Computed values

LAK on r2SCAN geometries predicts that an O atom (bonded to 2 In and 1 Zn at 1.99 to 2.15 Å) in amorphous indium zinc oxide with an atomic In:Zn ratio of 2:1 (pristine structure from quench run 1) (remark: such values missed their lab check; a learned potential made the glass) has a NQCC C_Q for ¹⁷O of 5.08 MHz.